DFT results

When Na2Ca3AuSb3 [Amm2] is calculated with HSE06, the formation energy per atom is -0.88 eV per atom.
When RhIrAl2 [Fm-3m] is calculated with isotropic Eliashberg theory in PBEsol, the superconducting transition temperature from isotropic Eliashberg theory is 0.0 K.
When dititanium trisulfide [R3m] is calculated with vdW-DF3-opt2, the D_calc is 3.64 g/cm3, the energy relative to the most stable decomposition products is 114 meV/atom and the total density of states (TDOS) at E_F is 0.69 per eV per atom. Experiment gives Ti2S3 (phase not stated) a density of 3.584 g/cm³.
When BiSb [Fm-3m] is calculated with r2SCAN+rVV10, for the best-conducting or the mean polarisation, the lowest plasmon energy ħω_p (highest-conductivity or averaged polarization) is 5.21 eV.
We ran r2SCAN on SrLa2O4 [Pnma] and found that its atomic volume is 16.7 Å³/atom.
When Tc2BeSi2 [I4/mmm] is calculated with isotropic Eliashberg theory in r2SCAN, the superconducting transition temperature from isotropic Eliashberg theory is 19.2 K.
When Ca2PbCl6 [P-31m] is calculated with HSE06 with spin-orbit coupling, the HSE06+SOC band gap is 4.57 eV, the HSE06 spin splitting at the valence band maximum is 0.000 meV, the Rashba parameter at the valence band maximum (HSE06) is 0.00 eV Å, the HSE06 spin splitting at the conduction band minimum is 0.000 meV, the HSE06 Rashba coefficient α_R at the CBM is 0.00 eV Å and the valley splitting at the valence band maximum (HSE06) is 0.000 meV.
We ran PBEsol on BaPtBi [P2_13] (wavelength: 633, thickness: 10) and found that its lowest principal plasma energy is 1.18 eV, its reflectivity at 633 nm is 40 %, its plasmonic FOM (−Re ε/Im ε) at 633 nm is 0.00, its L* is 70, its CIELAB a* is 3 and its CIE b* is 1.